DFT results

According to LAK, MgHg$_2$SeTe$_2$ (space group Cm, No. 8) (remark: doubtful: it includes the strain energy of another functional's geometry) has a ΔE$_f$ of -0.4 eV atom⁻¹.